Simulation summary

crystal & symmetry & functional & hardening of the highest Raman-active phonon for 1% linear compression [cm⁻¹] \\
\hline
chalcopyrite CuAlSe$_2$ & I$\bar{4}$2d, #122 & r2SCAN meta-GGA & 12.8 \\
Nb$_5$BeSi$_2$ & I4/mcm, #140 & r2SCAN meta-GGA & 18.2 \\
TiAlGe & Cmcm, #63 & r2SCAN meta-GGA & 15.7 \\
TiRu$_4$BeSi$_2$ & I4$_1$/amd, #141 & r2SCAN meta-GGA & 22.5 \\